First-principles data

GeH₄ on F-terminated monoclinic HfO₂(1̄11), 18.3 F per nm², molecular adsorption, coverage 0.76 nm⁻² by r²SCAN+rVV10 (remark: the surface is metastable, as it has a lower form) → distortion energy of the surface on adsorption 0.12 eV, adsorbate preparation energy 0.03 eV, interaction energy of the deformed adsorbate and surface -0.47 eV, nonlocal dispersion contribution to the adsorption energy -0.21 eV, change in zero-point energy upon adsorption 0.05 eV, maximum harmonic frequency of the adsorbate 2209 cm^-1
Si(nPr)Cl3 adsorbed on α-cristobalite SiO2(101) with 4.9 single silanols per nm², molecular adsorption, coverage 0.61 nm⁻² by r²SCAN+rVV10 → distortion energy of the surface on adsorption 0.08 eV, adsorbate preparation energy 0.01 eV, interaction energy of the deformed adsorbate and surface -0.71 eV, nonlocal dispersion contribution to the adsorption energy -0.36 eV
AlMe2Cl adsorbed on bare anatase TiO2(101), coverage 0.86 per nm², intact by r²SCAN+rVV10 → distortion energy of the surface on adsorption 0.71 eV, adsorbate preparation energy 0.74 eV, interaction energy of the deformed adsorbate and surface -3.57 eV, nonlocal dispersion contribution to the adsorption energy -0.40 eV
C₂H₆ adsorbed on the hydroxylated α-Al₂O₃ (0001) surface (15.3 bridging OH nm⁻²), molecular adsorption, coverage 0.73 nm⁻² by r²SCAN+rVV10 → distortion energy of the surface on adsorption 0.00 eV, adsorbate preparation energy 0.00 eV, interaction energy of the deformed adsorbate and surface -0.27 eV, nonlocal dispersion contribution to the adsorption energy -0.16 eV
octafluorocyclobutane adsorbed on bare W(110), molecular adsorption, coverage 0.88 nm⁻² by r²SCAN+rVV10 → distortion energy of the surface on adsorption 0.00 eV, adsorbate preparation energy 0.01 eV, interaction energy of the deformed adsorbate and surface -0.42 eV, nonlocal dispersion contribution to the adsorption energy -0.35 eV
hexafluorobutadiene adsorbed on amorphous Si3N4 with 4.3 NH2 and 4.3 NH per nm², molecular adsorption, coverage 0.86 nm⁻² by r²SCAN+rVV10 (remark: one small patch, and a learned potential made the glass; the surface is metastable, as it has a lower form; at best metastable, as a reacted form is lower in r2SCAN+rVV10) → distortion energy of the surface on adsorption 0.02 eV, adsorbate preparation energy 0.01 eV, interaction energy of the deformed adsorbate and surface -0.61 eV, nonlocal dispersion contribution to the adsorption energy -0.37 eV
SiH₄ on Si(111) terminated by one OH group per surface Si atom, molecular adsorption, coverage 0.87 nm⁻² by r²SCAN+rVV10 (remark: an idealized termination) → distortion energy of the surface on adsorption 0.01 eV, adsorbate preparation energy 0.00 eV, interaction energy of the deformed adsorbate and surface -0.21 eV, nonlocal dispersion contribution to the adsorption energy -0.11 eV, change in zero-point energy upon adsorption 0.04 eV, maximum harmonic frequency of the adsorbate 2249 cm^-1
AlCl₃-adsorbed hydroxylated m-ZrO₂ (1̄11) surface, 4.5 bridging OH groups/nm², molecular adsorption, coverage 0.75 nm⁻² by r²SCAN+rVV10 (remark: a bond of the surface opens) → distortion energy of the surface on adsorption 1.62 eV, adsorbate preparation energy 2.13 eV, interaction energy of the deformed adsorbate and surface -7.46 eV, nonlocal dispersion contribution to the adsorption energy -0.41 eV, change in zero-point energy upon adsorption 0.04 eV, maximum harmonic frequency of the adsorbate 656 cm^-1
CO₂ adsorbed on the clean TiN(100) surface, molecular adsorption, coverage 0.86 nm⁻² by r²SCAN+rVV10 → distortion energy of the surface on adsorption 0.69 eV, adsorbate preparation energy 2.67 eV, interaction energy of the deformed adsorbate and surface -4.49 eV, nonlocal dispersion contribution to the adsorption energy -0.23 eV, change in zero-point energy upon adsorption 0.04 eV, maximum harmonic frequency of the adsorbate 1535 cm^-1
EtOH adsorbed on fluorinated bixbyite Y2O3(111), with 3.1 bridging F per nm², molecular adsorption, coverage 0.52 nm⁻² by r²SCAN+rVV10 → distortion energy of the surface on adsorption 0.14 eV, adsorbate preparation energy 0.04 eV, interaction energy of the deformed adsorbate and surface -1.44 eV, nonlocal dispersion contribution to the adsorption energy -0.21 eV
As(NMe2)3 adsorbed on bare Cu(111), molecular adsorption, coverage 1.14 nm⁻² by r²SCAN+rVV10 → distortion energy of the surface on adsorption 0.12 eV, adsorbate preparation energy 0.55 eV, interaction energy of the deformed adsorbate and surface -2.25 eV, nonlocal dispersion contribution to the adsorption energy -0.88 eV
MgCp2 adsorbed on hydroxylated wurtzite ZnO(10-10), with 3.0 terminal OH, 3.0 bridging OH and 3.0 H2O per nm², molecular adsorption, coverage 0.75 nm⁻² by r²SCAN+rVV10 (remark: partly dissociated, with a bond stretched by over 18%; the gap nearly closes, so it's sensitive to the cell and method; a bond of the surface opens) → distortion energy of the surface on adsorption 1.30 eV, adsorbate preparation energy 2.44 eV, interaction energy of the deformed adsorbate and surface -5.06 eV, nonlocal dispersion contribution to the adsorption energy -0.60 eV
acetylacetone (enol) adsorbed on AlN(0001), with NH2 on three in four of the top Al atoms and NH3 on the rest, coverage 1.00 per nm², intact by r²SCAN+rVV10 (remark: the slab has an unscreened polarization field) → distortion energy of the surface on adsorption 0.02 eV, adsorbate preparation energy 0.00 eV, interaction energy of the deformed adsorbate and surface -0.62 eV, nonlocal dispersion contribution to the adsorption energy -0.36 eV
HfCp2Cl2 adsorbed on Si0.5Ge0.5(100)-(2×1), with one H on each dimer atom, coverage 0.82 per nm², intact by r²SCAN+rVV10 (remark: one random arrangement of the alloy) → distortion energy of the surface on adsorption 0.01 eV, adsorbate preparation energy 0.02 eV, interaction energy of the deformed adsorbate and surface -0.59 eV, nonlocal dispersion contribution to the adsorption energy -0.47 eV